| compound | method | shortest bond from adsorbate Ir to surface Ir [Å] | shortest bond from adsorbate C to surface Ir [Å] | longest C-C bond length within the adsorbate [Å] | longest Ir-C bond length within the adsorbate [Å] |
|---|---|---|---|---|---|
| Ir(CH2CHCHCH2)Cp adsorbed on Ir(211) | rev-vdW-DF2 | 2.64 | 2.13 | 1.52 | 2.33 |